WO3 (#60), 3 GPa by PBEsol (remark: doubtful: two programs disagree under PBEsol) → calculated Eg^dir 1.466 eV; vs measured: WO3 (P21/c) at ambient pressure: smallest direct gap 3.5 eV (direct optical gap, photoelectrochemical)